Simulation summary

crystal & symmetry & system & method & refractive index at 2000 nm, if that lies below the direct gap & birefringence at 2000 nm, if that lies below the direct gap \\
\hline
RbHgScSe3 & Cmcm & gap: own, wavelength: 2000, thickness: 500 & r2SCAN+rVV10 with independent particles and r2SCAN+rVV10's gap, at 2000 nm & 2.73 & 0.414 \\